With r2SCAN, we obtain for a Ge-on-Co substitution (Ge_Co) in CoSi₂ (No. 225) (remark: not checked against measurements) a Ge impurity formation energy, referenced to bulk Ge and bulk Co of 2.26 eV.

With RPBE on r2SCAN geometries, we obtain for a Co-on-Si substitution (Co_Si) in WSi₂ (No. 139) (remark: not checked against measurements; may not be converged with the cell's size; the lone guest isn't fully relaxed) a Co impurity formation energy, referenced to bulk Co and bulk Si of 1.71 eV.

Calculations on one He atom in hydrogenated amorphous silicon nitride (a-SiN:H, 20 at.% H, Si₄₄N₆₂H₂₆ supercell) (energetically preferred site in one glass model, centered 2.18 Å from the nearest atom of the unperturbed network, closest approach He–H at 2.25 Å) with rev-vdW-DF2 on r2SCAN+rVV10 geometries (remark: not checked against measurements; the glass is a bond-switching model) yield a ΔE_sol (free gas → dissolved state, negative if exothermic) of 0.08 eV.

With r2SCAN on r2SCAN+rVV10 geometries, we obtain for one Xe atom in amorphous hydrogenated carbon (a-C:H) containing 36 at.% hydrogen (C₉₆H₅₄ model) (energetically preferred site in one glass model, centered 2.33 Å from the nearest atom of the unperturbed network, closest approach Xe–H at 2.45 Å) (remark: not checked against measurements; the glass is a bond-switching model) a ΔE_sol (free gas → dissolved state, negative if exothermic) of 1.62 eV.

With r2SCAN, we obtain for an extra Mg atom in amorphous Al2SiO5 (charge +2, Fermi level at mid-gap, mean over cells' lowest sites) (remark: not checked against measurements; a learned potential made the glass) a solution energy referenced to bulk Mg of -2.19 eV and an insertion energy relative to an isolated Mg atom of -3.90 eV.

Calculations on an extra Ni atom in hydrogenated amorphous silicon carbonitride (SiCN:H) with 39% H (charge +1, Fermi level at mid-gap, mean over cells' lowest sites) with r2SCAN+rVV10 on r2SCAN geometries (remark: not checked against measurements; the glass is a bond-switching model; the glass settled further in some cells) yield a solution energy referenced to bulk Ni of 2.29 eV and an insertion energy relative to an isolated Ni atom of -2.56 eV.

With r2SCAN+rVV10 on rescaled r2SCAN geometries, we obtain for boron trapped by the titanium vacancy in AlTi (No. 123) (B with 4 Ti and 8 Al neighbors, incl. Ti vacancy formation, μ_B from B₂H₆ with H₂ as product, μ_Ti from pure Ti) (remark: not checked against measurements; run without spin, though r2SCAN would give the crystal moments; it has a very soft mode at the vacancy, so its vibrations are rough) an E_sol incl. r2SCAN ZPE of 1.53 eV.

With PBEsol on r2SCAN geometries, we obtain for an excess In atom in non-crystalline TiN (atom relaxed after insertion at the largest voids, unweighted mean over sites) (remark: not checked against measurements; a learned potential made the glass; the glass settled further at some sites) a solution energy referenced to bulk In of 1.03 eV.

With PBEsol on r2SCAN geometries, we obtain for an interstitial Mo atom in a-SiO₂ with an OH:Si ratio of 1:6 (q = +2 e, Fermi level in mid-gap, arithmetic mean over the global-minimum sites of the cells) (remark: not checked against measurements; the glass is a bond-switching model; the glass settled further in some cells; this method may prefer other sites) a solution energy referenced to bulk Mo of 4.94 eV and an insertion energy relative to an isolated Mo atom of -2.18 eV.

Calculations on one Xe atom in Si₂₂C₂₂O₃₃H₆₆ supercell representing low-k OSG (SiCOH) with one terminal methyl per Si (energetically preferred site in one glass model, centered 2.66 Å from the nearest atom of the unperturbed network, closest approach Xe–H at 2.84 Å) with PBE0-D3(BJ) on r2SCAN+rVV10 geometries (remark: not checked against measurements; the glass is a bond-switching model) yield a ΔE_sol (free gas → dissolved state, negative if exothermic) of -0.17 eV.

Calculations on Ru on V's site in V2N (P-31m) (rich limits set by the pure elements or spontaneous vacancies, ignoring other compounds) with RPBE on r2SCAN geometries (remark: not checked against measurements) yield a solution energy of Ru under V-rich conditions, relative to bulk Ru of 1.95 eV and a solution energy of Ru under N-rich conditions, relative to bulk Ru of 0.68 eV.

Calculations on one HF molecule in porous OSG low-k dielectric (SiCOH) with Si:CH3 = 3:2 (represented by Si₂₇C₁₈O₄₅H₅₄) (energetically preferred site in one glass model, centered 2.54 Å from the nearest atom of the unperturbed network, closest approach H–O at 1.69 Å) with r2SCAN+rVV10 (remark: not checked against measurements; the glass is a bond-switching model) yield a ΔE_sol (free gas → dissolved state, negative if exothermic) of -0.51 eV and an E_sol(with ZPE) − E_sol(without ZPE) of 0.07 eV.

Calculations on Ba interstitial in hydrogenated amorphous silicon carbonitride (a-SiCN:H, 39 at.% H) (q = +1 e, Fermi level in mid-gap, arithmetic mean over the global-minimum sites of the cells) with PBEsol on r2SCAN geometries (remark: not checked against measurements; the glass is a bond-switching model; charge or spin leaves the guest in some cells; the glass settled further in some cells; this method may prefer other sites) yield a solution energy referenced to bulk Ba of 0.05 eV and an insertion energy relative to an isolated Ba atom of -2.06 eV.

With HSE06 on r2SCAN geometries, we obtain for H-free amorphous silicon oxycarbide (9% C) with one extra La atom (q = +3 e, Fermi level in mid-gap, arithmetic mean over the global-minimum sites of the cells) (remark: not checked against measurements; the glass is a bond-switching model) an insertion energy relative to an isolated La atom of -4.57 eV.

With PBEsol on r2SCAN geometries, we obtain for an extra Ru atom in amorphous ZrO2 (charge +1, Fermi level at mid-gap, mean over cells' lowest sites) (remark: not checked against measurements; a learned potential made the glass) a solution energy referenced to bulk Ru of 2.45 eV and an insertion energy relative to an isolated Ru atom of -5.32 eV.

With r2SCAN, we obtain for carbon trapped by the gold vacancy in Al₂Au (No. 225) (C coordinated by 6 Al, vacancy formation energy included, referenced to diamond and elemental Au) (remark: not checked against measurements) an energy of solution ΔE_sol (ZPE not included) of 3.58 eV.

With r2SCAN, we obtain for boron trapped by the aluminum vacancy in AlCo (No. 221) (B adjacent to 8 Co and 6 Al, including the cost of creating the vacancy, B₂H₆ as B source with H₂ as by-product, elemental reservoir for the removed Al) (remark: not checked against measurements; run without spin, though r2SCAN would give the crystal moments) an energy of solution ΔE_sol (ZPE not included) of 2.37 eV and a solution energy E_sol including zero-point energy of 1.97 eV.

Calculations on an interstitial H atom (Hᵢ) in WN (No. 221) (ground-state configuration, H adjacent to 6 W, H₂ gas as the H reservoir) with r2SCAN (remark: not checked against measurements) yield an energy of solution ΔE_sol (ZPE not included) of 0.12 eV and a solution energy E_sol including zero-point energy of 0.13 eV.

Calculations on an excess Sb atom in non-crystalline Si₃N₄ (q = +1 e, Fermi level in mid-gap, arithmetic mean over the global-minimum sites of the cells) with PBEsol on r2SCAN geometries (remark: not checked against measurements; a learned potential made the glass; the guest binds to a flaw of the glass in some cells) yield a solution energy referenced to bulk Sb of 2.89 eV and an insertion energy relative to an isolated Sb atom of -0.21 eV.

Calculations on one Ar atom in AlN with an amorphous structure (energetically preferred site in one glass model, centered 1.45 Å from the nearest atom of the unperturbed network, closest approach Ar–Al at 2.47 Å) with PBE0-D3(BJ) on r2SCAN+rVV10 geometries (remark: not checked against measurements; a learned potential made the glass; bonds of the glass change; counted from a lower form of the glass) yield a ΔE_sol (free gas → dissolved state, negative if exothermic) of 2.54 eV.

With PBE0-D3(BJ) on r2SCAN+rVV10 geometries, we obtain for one He atom in densified SiO₂ glass (energetically preferred site in one glass model, centered 2.64 Å from the nearest atom of the unperturbed network, closest approach He–O at 2.68 Å) (remark: not checked against measurements; the glass is a bond-switching model) a ΔE_sol (free gas → dissolved state, negative if exothermic) of 0.02 eV.

With DD-PBE0 on r2SCAN geometries, we obtain for H-free amorphous silicon oxycarbide (9% C) with one extra In atom (q = +3 e, Fermi level in mid-gap, arithmetic mean over the global-minimum sites of the cells) (remark: not checked against measurements; the glass is a bond-switching model) an insertion energy relative to an isolated In atom of 3.41 eV.

Calculations on one He atom in methyl-terminated OSG (SiCOH) with Me/Si ≈ 0.33 (Si₃₀C₁₀O₅₅H₃₀ cell) (energetically preferred site in one glass model, centered 2.98 Å from the nearest atom of the unperturbed network, closest approach He–O at 2.99 Å) with rev-vdW-DF2 on r2SCAN+rVV10 geometries (remark: not checked against measurements; the glass is a bond-switching model) yield a ΔE_sol (free gas → dissolved state, negative if exothermic) of -0.05 eV.

Calculations on Cu on Ti's site in TiAl3 (I4/mmm) with PBEsol on r2SCAN geometries (remark: not checked against measurements) yield a Cu impurity formation energy, referenced to bulk Cu and bulk Ti of 2.00 eV.